Simulation summary

Task: estimate the r2SCAN meta-GGA result for a B1 Cl1 N2 Zr1(1 0 0) slab (space group #119) (3.9 Å film).
Answer: specific surface energy 0.41 J m⁻²

Task: estimate the HSE06 hybrid DFT result for V substituting for Ru in CsCl-type RuSi (space group Pm-3m) (1 in 16) (remark: doubtful: it includes the strain energy of another functional's geometry).
Answer: substitutional energy 1.69 eV

Task: estimate the GGA-PBEsol result for a neutral Nb monovacancy (V(Nb)) in Mo1 N1 Nb1 (space group #156) (27-atom cell, from the pure elements).
Answer: defect formation enthalpy ΔH_f 1.60 eV

Task: estimate the PET-OMAD-S (machine-learned potential) result for Nb1 P1 Ta2 (space group #63).
Answer: G_VRH 84.31 GPa, aggregate Young's modulus Y (VRH) 221.5 GPa, Poisson's ratio from the Hill-averaged bulk and shear moduli 0.314, polycrystalline longitudinal elastic wave velocity v_l 4.985 km s⁻¹, speed of sound (shear waves, polycrystal) 2.597 km s⁻¹ and elastic Debye temperature θ_D 342.4 K